Calculated properties

Compound & Space group & Method & Remark & Electronic contribution to the Pockels coefficient r$_{63}$ [pm/V] & Electronic contribution to the Pockels coefficient r$_{41}$ [pm/V] \\
\hline
Cd$_3$HgTe$_4$ & I-42m, no. 121 & r2SCAN and r2SCAN+rVV10 & signs depend on the cell's orientation & 7.13 & 7.16 \\